At the r²SCAN+rVV10 level, acetic acid adsorbed on bare GaP(110) (coverage 0.80 per nm², intact) shows a shortest bond from adsorbate O to surface Ga of 2.02 Å, a largest change in C-O bond length on adsorption of -0.048 Å, a largest change in O-H bond length on adsorption of 0.032 Å and a largest change in C-C bond length on adsorption of -0.013 Å.